Simulation summary

[TM] Ga₂AlAg₃Au₃Y₃ (Imm2, no. 44) (remark: doubtful: it includes the strain energy of another functional's geometry): ΔH_mix relative to YAuAgAl (F4̄3m) and YAuAgGa (F4̄3m) = -3.561 meV atom⁻¹